DFT results

Compound; Case; Functional; Remark; Quadrupole coupling C_Q of ¹⁷O [MHz]
a-InGaZnO4 obtained at a quenching rate of 3 K ps⁻¹; O atom (bonded to 1 In, 1 Ga and 2 Zn at 1.88 to 2.23 Å), sample 1, generated by quenching, no defect introduced; HSE06 on r2SCAN geometries; "such values missed their lab check; a learned potential made the glass"; -2.37